DFT results

F trapped at a vacancy of Zr in zirconium monocarbide (Fm$\bar{3}$m) was studied in RPBE on rescaled r2SCAN geometries (remark: not checked against measurements; the lone vacancy reconstructs, with host C displaced off the lattice sites), where its base-10 logarithm of the number of vacancies per host atom needed to bind half of the fluorine atoms at 100 °C equals -55.5, its base-10 logarithm of the number of vacancies per host atom needed to bind half of the fluorine atoms at 400 °C equals -30.4 and its base-10 logarithm of the number of vacancies per host atom needed to bind half of the fluorine atoms at 800 °C equals -18.8. F trapped at a vacancy of Ta in tantalum diboride (P6/mmm) was studied in r2SCAN (remark: not checked against measurements; the real crystal is probably full of vacancies, unlike this ideal one), where its base-10 logarithm of the number of vacancies per host atom needed to bind half of the fluorine atoms at 100 °C equals -49.5, its base-10 logarithm of the number of vacancies per host atom needed to bind half of the fluorine atoms at 400 °C equals -27.8 and its base-10 logarithm of the number of vacancies per host atom needed to bind half of the fluorine atoms at 800 °C equals -17.8. Within r2SCAN+rVV10 on rescaled r2SCAN geometries, F trapped at a vacancy of Nb in niobium mononitride (P$\bar{6}$m2) (remark: not checked against measurements) is found to have a base-10 logarithm of the number of vacancies per host atom needed to bind half of the fluorine atoms at 100 °C of -38.9, a base-10 logarithm of the number of vacancies per host atom needed to bind half of the fluorine atoms at 400 °C of -22.0 and a base-10 logarithm of the number of vacancies per host atom needed to bind half of the fluorine atoms at 800 °C of -14.2.